Computed values

Crystal, Symmetry, System, Functional, Remark, Result
TiSi2, Cmcm, "dissolved Sb, rich limits set by the pure elements or spontaneous vacancies, ignoring other compounds", PBEsol on r²SCAN geometries, not checked against measurements, "equilibrium activation energy of diffusion as an interstitial, from its most stable site (Ti-rich) 7.88 eV; equilibrium activation energy of diffusion as an interstitial, from its most stable site (Si-rich) 6.87 eV"
hafnium diboride, P6/mmm, "Na dissolved, rich limits set by the pure elements or spontaneous vacancies, ignoring other compounds", PBEsol on r²SCAN geometries, not checked against measurements; may not be converged with the cell's size; this route is in doubt, "equilibrium activation energy of diffusion as an interstitial, from its most stable site (Hf-rich) 8.99 eV; equilibrium activation energy of diffusion as an interstitial, from its most stable site (B-rich) 12.23 eV"
MoN, Pnma, "dissolved Cd, rich limits set by the pure elements or spontaneous vacancies, ignoring other compounds", RPBE on r²SCAN geometries, "not checked against measurements; the perfect host can distort, which makes this less sure; this route is in doubt", "equilibrium activation energy of diffusion as an interstitial, from its most stable site (Mo-rich) 9.70 eV; equilibrium activation energy of diffusion as an interstitial, from its most stable site (N-rich) 10.14 eV"
Nb4N3, I4/mmm, "Os dissolved, rich limits set by the pure elements or spontaneous vacancies, ignoring other compounds", r²SCAN, not checked against measurements, "equilibrium activation energy of diffusion as an interstitial, from its most stable site (Nb-rich) 6.30 eV; equilibrium activation energy of diffusion as an interstitial, from its most stable site (N-rich) 7.93 eV"
ruthenium monosilicide, Pm-3m, "Au dissolved, rich limits set by the pure elements or spontaneous vacancies, ignoring other compounds", PBEsol on r²SCAN geometries, not checked against measurements; this route is in doubt, "equilibrium activation energy of diffusion as an interstitial, from its most stable site (Ru-rich) 7.67 eV; equilibrium activation energy of diffusion as an interstitial, from its most stable site (Si-rich) 7.50 eV"
IrO2, P42/mnm, "dissolved Li, rich limits set by the pure elements or spontaneous vacancies, ignoring other compounds", PBEsol on r²SCAN geometries, not checked against measurements, "equilibrium activation energy of diffusion as an interstitial, from its most stable site (Ir-rich) 0.65 eV; equilibrium activation energy of diffusion as an interstitial, from its most stable site (O-rich) 3.31 eV"
wolfram, Pm-3n, Ag dissolved, PBEsol on r²SCAN geometries, the same calculation in r2SCAN missed its lab check, "equilibrium activation energy of diffusion as an interstitial, from its most stable site 7.75 eV"
pentatitanium trisilicide, P6_3/mcm, "Fe dissolved, rich limits set by the pure elements or spontaneous vacancies, ignoring other compounds", RPBE on r²SCAN geometries, not checked against measurements, "equilibrium activation energy of diffusion as an interstitial, from its most stable site (Ti-rich) 1.12 eV; equilibrium activation energy of diffusion as an interstitial, from its most stable site (Si-rich) 1.80 eV"
V2N, P-31m, "dissolved Ag, rich limits set by the pure elements or spontaneous vacancies, ignoring other compounds", RPBE on r²SCAN geometries, not checked against measurements, "equilibrium activation energy of diffusion as an interstitial, from its most stable site (V-rich) 4.21 eV; equilibrium activation energy of diffusion as an interstitial, from its most stable site (N-rich) 5.48 eV"
MoC, P-6m2, "dissolved Be, rich limits set by the pure elements or spontaneous vacancies, ignoring other compounds", PBEsol on r²SCAN geometries, not checked against measurements, "equilibrium activation energy of diffusion as an interstitial, from its most stable site (Mo-rich) 4.35 eV; equilibrium activation energy of diffusion as an interstitial, from its most stable site (C-rich) 4.35 eV"
tantalum heminitride, P-31m, "V dissolved, rich limits set by the pure elements or spontaneous vacancies, ignoring other compounds", RPBE on r²SCAN geometries, not checked against measurements, "equilibrium activation energy of diffusion as an interstitial, from its most stable site (Ta-rich) 6.93 eV; equilibrium activation energy of diffusion as an interstitial, from its most stable site (N-rich) 8.11 eV"